First-principles data

Compound  Symmetry  Functional  Remark  net spin moment [μB per atom]
Pm2O3  Ia-3  r2SCAN+rVV10  4f moments left out  0.00
tetragonal ThOs₂Ge₂  I4/mmm  rev-vdW-DF2  -  0.00
monoclinic ordered Sr₀.₇₅Ca₀.₂₅TiO₃  C2  DFT-HSE06  -  0.00
HfSiO4  I41/amd  DFT-HSE06  -  0.00
orthorhombic Pt₂MnSi  Pmmm  DFT-r2SCAN  -  0.00
tetragonal CaPt₃Ge  P4mm  r2SCAN+rVV10  -  0.00
orthorhombic Li₂SnSeS₂  Cmc2₁  HSE06+D3  -  0.00
tetragonal TaNi₄P₂  P4₂/mnm  DFT-r2SCAN  -  0.00
In4Sb2S9  P21/m  DFT-r2SCAN  -  0.00
LaCo5Ge3  Pnma  DFT-r2SCAN  -  0.00
MnP-type ZrTe  -  r2SCAN+rVV10  -  0.00
monoclinic IrVO₅  C2/c  r2SCANh  -  0.00
Sr2Ga  Pnma  r2SCAN+rVV10  -  0.00
V3AsN  Cmcm  DFT-r2SCAN  -  0.00
rock-salt TaC  Fm-3m  DFT-PBEsol  -  0.00
triclinic Li₇NbO₆  P1  HSEsol  -  0.00